Simulation summary

Within LDA, the (101) Ca3Ag2Zn surface [#123] (13.8 Å thick layer) is found to have a vacuum work function of 2.5 eV.
A two-dimensional (2D) nanosheet of Ag2TcI6 [#148] (1-layer-thick film) was studied in r²SCAN, where its vacuum work function equals 5.6 eV.
the (100) SrNbIr surface [#129] (6.8 Å thick layer) was studied in r2SCAN+D3(BJ), where its vacuum work function equals 3.2 eV.
Within HSE06, the (100) ScZrTi2P2 surface [#107] (7.3 Å thick layer) is found to have a vacuum work function of 3.6 eV.
the (001) LaPb surface [#141] (5.5 Å thick layer) was studied in LDA, where its vacuum work function equals 2.9 eV.
the (100) BaCaSi surface [#62] (16.9 Å thick layer) was studied in optPBE-vdW, where its vacuum work function equals 3.8 eV.
Within PBEsol, the (110) Zr2NbPd surface [#123] (4.7 Å thick layer) is found to have a vacuum work function of 3.9 eV.
Within PBEsol, the (010) Sr3In4Ga2 surface [#12] (9.7 Å thick layer) is found to have a vacuum work function of 3.7 eV.